First-principles data

We ran scalar-relativistic Hartree-Fock on the Ar–Ru pair (neutral atoms, isolated) (lowest-energy state found, with respect to the isolated atoms) (remark: not checked against measurements) and found that its interaction energy ΔE_int at 1.2 Å is 53.05 eV, its interaction energy ΔE_int at 1.3 Å is 36.67 eV, its interaction energy ΔE_int at 1.4 Å is 25.78 eV, its interaction energy ΔE_int at 1.5 Å is 18.23 eV, its interaction energy ΔE_int at 1.6 Å is 12.89 eV and its interaction energy ΔE_int at 1.8 Å is 6.702 eV.
When 4-atom titanium cluster on the (0001) surface of cobalt (lowest-energy 2D structure, lying flat) is calculated with RPBE (remark: its magnetic state differs between methods), the minimum intra-cluster Ti-Ti bond length is 3.07 angstrom, the shortest bond length to surface Co is 2.18 angstrom, the cluster net charge from Bader analysis is 3.25 e, the net Hirshfeld spin moment of the cluster is 3.2 μ_B and the cluster adhesion energy referenced to the unrelaxed gas-phase cluster in its supported shape (positive means bound) is 13.90 eV.
When the gas-phase reaction TaEt5 + HF → TaEt4F + C2H6 is calculated with transition-state theory on ωB97M(2)//PBE0-D3(BJ) (remark: not checked against measurements; the reactants first form a complex; the barrier from the reactants' complex may be much higher), the log10(k_obs/s⁻¹) under pseudo-first-order conditions, 100 Pa co-reactant, 200 °C is 2.7, the log10(k_obs/s⁻¹) under pseudo-first-order conditions, 100 Pa co-reactant, 300 °C is 2.6 and the log10(k_obs/s⁻¹) under pseudo-first-order conditions, 100 Pa co-reactant, 400 °C is 2.5.
We ran rev-vdW-DF2//r2SCAN+rVV10 on the reaction Hf* + 4 F* + Si(CH3)3(OCH3)(g) → Hf vacancy + HfF3(OCH3)(g) + SiF(CH3)3(g) at a top Hf atom (originally bonded to already come out onto the surface, 6.3 Å from its site, and has 6 F) on fluorinated (-111) surface of monoclinic HfO2 with 18.3 F atoms per nm² (surface: rebuilt, cell area: 1.31 nm²) (remark: r2SCAN+rVV10 missed its lab check on which materials etch; the surface has many rebuilt forms, and lower ones may exist; the surface is metastable, as it has a lower form) and found that its net reaction energy per atom removed is 2.08 eV.
When Al substituting for Ru at the basal ⟨a⟩ edge dislocation in Ru (P63/mmc) (Burgers vector b = 1/3⟨11-20⟩, dislocation line ∥ ⟨1-100⟩, glide plane (0001), defect spacing along the line 9.3 Å) is calculated with GGA-PBEsol (remark: the same calculation in r2SCAN missed its lab check in other metals), the binding energy to the dislocation (positive = attractive) is 1.07 eV.
When the gas-phase electron-impact dissociative ionization AlHBr2 + e⁻ → H⁺ + AlBr2 + 2e⁻ is calculated with ωB97M-V//ωB97X-D3(BJ) (remark: not checked against measurements), the thermochemical threshold E_th(0 K) is 16.98 eV.
When an H atom (no metal; nearest O at 2.23 and 2.35 Å) with the most spin in its sphere at interstitial H (charge 0; as unbonded H; nearest metals Ga at 2.4 Å, Ga at 2.7 Å, Ga at 2.8 Å, Ga at 2.9 Å and Ga at 3.0 Å) in Ga2O3 with an amorphous structure is calculated with LAK on r2SCAN geometries (remark: a learned potential made the glass; this form is never the stable one in HSE06), the isotropic hyperfine coupling a_iso(¹H) is 1350 MHz, the ¹H A-tensor principal value (smallest by absolute value) is 1345 MHz, the ¹H hyperfine interaction along the principal axis of second-strongest coupling is 1350 MHz and the ¹H A-tensor principal value (largest by absolute value) is 1356 MHz.
When a Si dangling bond (backed by three C) near the interface of SiO2 on 4H-SiC(1-100) (0.2 Å into the 4H-SiC from interface 1, total charge 0, reaction: Si• + H2 → Si-H + H) is calculated with RPBE (remark: one path at one site in one model; a doubtful saddle; no saddle lies above both ends; the same calculation in HSE06 missed its lab check), the transition-state energy relative to the isolated neutral dangling bond and gas-phase H2 is 1.32 eV.
When an H atom (of a hydroxyl; nearest O at 1.016 and 1.57 Å; its O has Ga at 1.91 Å (which has 3 O), In at 2.31 Å (6 O), In at 2.44 Å (5 O)) at interstitial H (charge -1; as a hydroxyl; nearest metals Ga at 2.3 Å, Ga at 2.6 Å, In at 2.9 Å, Ga at 2.9 Å and Zn at 3.0 Å) in amorphous InGaZnO4 quenched at 270 K/ps is calculated with HSE06 on r2SCAN geometries (remark: such values missed their lab check, which had only other elements; a learned potential made the glass; metals trap two of the electrons, and in HSE06 such forms are almost never as stable as charge +1; includes a lasting rearrangement of the glass), the C_Q(²H) is 0.165 MHz and the EFG tensor asymmetry is 0.11.
When the second transition state in the aqueous cleavage of the Si-O bond of Si(OH)2-O in the ring Si(OH)2O(Si(OH)2O) (a cluster model of strained SiO2) by H3PO4 (3 further explicit waters, etchant at 1 mol/L, associative path; at this point: H transfer) is calculated with ωB97M-V/SMD//B3LYP-D4, the Wiberg bond index of the Si–O bond to the leaving group is 0.46, the partial charge on the central Si from IAO population analysis is 1.89 e and the IAO charge on the leaving O is -1.03 e.
We ran rev-vdW-DF2 on Sn(NMe2)4 adsorbed on W(110), with half a layer of O in threefold hollows (2×1) (coverage 0.88 per nm², reacted: split into SnC6H18N3 (on W) and C2H6N (on W), 1 Sn-N bond opened) (remark: not checked against measurements; other products may be lower) and found that its reactive adsorption energy from the gas (negative if exothermic) is -2.46 eV.
We ran DLPNO-CCSD(T)/CBS//B3LYP-D4 plus ωB97M-V/SMD solvation with no outer waters and a literature proton hydration energy on the dissociation of aqueous [NbOF(OH)2(H2O)2] into H⁺ and [NbOF(OH)3(H2O)]⁻ (remark: the same calculation in ωB97M-V/SMD missed its lab check; the method's mean absolute error on like measurements is 4.4 log units) and found that its −log K_a at 25 °C is 7.1.
When the gas-phase reaction MnCp(CO)2(SMe2) → MnCp(CO)(SMe2) + CO is calculated with PBE0-D3(BJ) (remark: this method missed its lab check), the BDE_298 is 168.8 kJ/mol and the molar reaction entropy Δ_rS_m at 298 K and 1 bar is 186 J/(mol K).
When a substitutional barium impurity at the cerium site (Ba_Ce) in fluorite CeO2 is calculated with HSE, the most positive stable charge state is 2 e and the lowest stable defect charge state is -2 e.
When Cu at the Ir(111)/TiN(111) coincidence interface with Ti-terminated TiN (A = 1.02 nm² per solute, coincidence lattice of 16:13 surface meshes, azimuthal rotation 13.9°, TiN strained by 0.8% and 0.8%) is calculated with r²SCAN (remark: not checked against measurements; an idealized interface, with no sites tried inside the TiN), the energy change on moving the solute from a substitutional site in bulk Ir to the most stable segregation site is -0.28 eV.
We ran CCSD(T)//ωB97X-D3(BJ) on the gas-phase dissociative electron attachment e⁻ + MnMe2 → MnMe⁻ + CH3 (remark: not checked against measurements) and found that its thermochemical threshold E_th(0 K) is 1.87 eV.